First-principles data

r²SCAN run on MgRuIrSn (F-43m), (110) surface, 4.4 Å film finished: work function = 3.83 eV
TASK run on Y3Ni (Pnma), (110) surface, 8.3 Å film finished: work function = 2.94 eV